According to PBEsol, Sc6ZnTe2(10-10) (P-62m, #189) (slab thickness = 13.3 Å) has a γ_surf of 1.04 J m⁻².
According to MACE-MPA-0 (machine-learned potential), MoCr(110) (Pm-3m, #221) (slab thickness = 12.7 Å) has a γ_surf of 2.68 J m⁻².
At the PET-OMAD-S (machine-learned potential) level, Ru5RhPt2(11-20) (P3m1, #156) (slab thickness = 4.1 Å) shows a γ_surf of 2.97 J m⁻².
At the HSE06 level, PtCuZn3(001) (C2/c, #15) (slab thickness = 6.5 Å) (remark: doubtful: it includes the strain energy of another functional's geometry) shows a γ_surf of 1.04 J m⁻².
At the PET-OMat-S (machine-learned potential) level, NiCuZnAl(110) (F-43m, #216) (slab thickness = 6.1 Å) shows a γ_surf of 1.29 J m⁻².
At the r²SCAN level, the (11-20) surface of SrAg2SeTe (P3m1) (4.5 Å film) shows a γ_surf of 0.38 J m⁻².
According to PBEsol, TaN(10-10) (P-62m, #189) (slab thickness = 12.0 Å) has a γ_surf of 2.99 J m⁻².
At the HSE06 level, Sr6PtBi2(10-10) (P-62m, #189) (slab thickness = 7.6 Å) (remark: doubtful: it includes the strain energy of another functional's geometry) shows a γ_surf of 0.43 J m⁻².
At the rVV10+U level, α-UO3(10-10) (P-3m1, #164) (slab thickness = 19.5 Å) shows a γ_surf of 0.87 J m⁻².
According to EAM (force field), Fe3PdNi6(010) (P21/m, #11) (slab thickness = 8.1 Å) has a γ_surf of 1.57 J m⁻².
According to HSE06, the (010) surface of Sn5Se6 (C2/m) (6.1 Å film) (remark: doubtful: it includes the strain energy of another functional's geometry) has a γ_surf of 0.54 J m⁻².
At the BEEF-vdW level, Mg5Zn4(100) (I4/mmm, #139) (slab thickness = 17.5 Å) (remark: doubtful: it includes the strain energy of another functional's geometry) shows a γ_surf of 0.73 J m⁻².
At the r²SCAN level, Zn5STe4(100) (Imm2, #44) (slab thickness = 8.4 Å) shows a γ_surf of 0.31 J m⁻².
According to PBEsol, Pt8Ni(100) (I4/mmm, #139) (slab thickness = 4.1 Å) has a γ_surf of 2.47 J m⁻².
At the PET-OMAD-S (machine-learned potential) level, BaPtSi3(100) (I4mm, #107) (slab thickness = 4.4 Å) shows a γ_surf of 0.84 J m⁻².
According to HSE06, Cd2Zn3SSe4(100) (C2, #5) (slab thickness = 18.2 Å) has a γ_surf of 0.70 J m⁻².